Computed values

An O atom (bonded to 3 In; 3.28 Å from the defect) at an O vacancy holding one H (charge -1; as H on metal; the missing O was bonded to 2 In and 1 Ga; nearest metals Ga at 1.7 Å, In at 2.6 Å, Ga at 3.2 Å, Zn at 3.3 Å and In at 3.5 Å) in low-density amorphous structure of InGaZnO4 at 4.75 grams per cubic centimetre was studied in r²SCAN (remark: such values missed their lab check; a learned potential made the glass; it may ionize in a larger cell; metals trap two of the electrons, and in HSE06 such forms are almost never as stable as charge +1), where its quadrupole coupling C_Q of ¹⁷O equals 4.07 MHz and its field-gradient asymmetry η equals 0.70.

An O atom (bonded to 2 In and 2 Ga; 3.50 Å from the defect) at an O vacancy (charge 0; the missing O was bonded to 2 In, 1 Ga and 1 Zn; nearest metals In at 1.9 Å, In at 2.2 Å, Ga at 2.4 Å, Zn at 3.0 Å and Zn at 3.4 Å) in amorphous phase of In-Ga-Zn-O with 2:1:3 cation stoichiometry was studied in HSE06 on r²SCAN geometries (remark: such values missed their lab check; a learned potential made the glass; includes a lasting rearrangement of the glass; the sign means little, as η is near 1), where its quadrupole coupling C_Q of ¹⁷O equals -1.57 MHz.

An O atom (bonded to 2 In and 2 Zn at 1.97 to 2.41 Å) in amorphous phase of In-Ga-Zn-O with 5:1:6 cation stoichiometry (pristine, quenched model 4) was studied in LAK on r²SCAN geometries (remark: such values missed their lab check; a learned potential made the glass), where its quadrupole coupling C_Q of ¹⁷O equals 3.08 MHz.

An O atom (bonded to 3 Ga; 3.84 Å from the defect) at an O vacancy (charge 0; the missing O was bonded to 3 Ga; nearest metals Ga at 1.5 Å, Ga at 1.7 Å, Ga at 2.2 Å, Ga at 3.3 Å and Ga at 3.5 Å) in glassy Ga2O3 was studied in HSE06 on r²SCAN geometries (remark: such values missed their lab check; a learned potential made the glass), where its quadrupole coupling C_Q of ¹⁷O equals 5.56 MHz.